crystal	symmetry	case	method	remark	result
La-substituted wurtzite Al₀.₆₇Sc₀.₃₃N (8.33% cation-site substitution)	-	stress-free, one quasi-random Al28Sc16La4N48 cell, single domain	HSE06	not checked against measurements	elastic modulus C11 258 GPa; elastic modulus C12 136 GPa; elastic modulus C13 121 GPa; elastic modulus C33 211 GPa; elastic modulus C44 84 GPa
IGZO	P2/m	oxygen interstitial (Oᵢ), Ga and Zn ordered in rows, charge +1, spin 1/2, about Cs symmetry, nucleus: In with 6 O at 2.09 to 2.27 Å, 2.99 Å from the atom with the most spin, mean of 2 alike	HSE06	the state is in doubt; the isotropic part lacks core polarization	A(¹¹⁵In) principal value (smallest in magnitude) -52.0 MHz; intermediate-magnitude principal value of the ¹¹⁵In hyperfine tensor -69.9 MHz; principal ¹¹⁵In hyperfine coupling constant of largest magnitude -72.1 MHz
dissociation of adsorbed Si₂H₆ into SiH₃SiH₂* and H* on Si-terminated t-WSi₂(112) (tetragonal)	-	-	RPBE//rev-vdW-DF2	the reactant is unbound in this method, so this means little	ETS − EIS, with the adsorbed reactant as initial state 0.40 eV
h-boron nitride	-	vacancy–hydrogen defect pair (v_N–Hᵢ), at the measured lattice, charge -1, C1 but nearly Cs symmetry	RPBE	-	H-B bond distance at the defect site 1.175 Å